| crystal | space group | method | result |
|---|---|---|---|
| copper(I) tetrathiophosphate | Pmn21, no. 31 | PBE | formation energy from the elements -0.28 eV/atom |
| Cs2O7SrTa2 | I4/mmm, no. 139 | HSE06 | HSE06 bulk modulus 50 GPa; G_HSE06 39 GPa; Young's modulus calculated with HSE06 93 GPa |